DFT results

- silver gallium aluminum sulfide Ag₂GaAlS₄ (I4̄): r2SCAN net magnetic moment 0.00 μB/atom
- Ba₂Si₅N₈ (Pmn2₁): r2SCAN+rVV10 net magnetic moment 0.00 μB/atom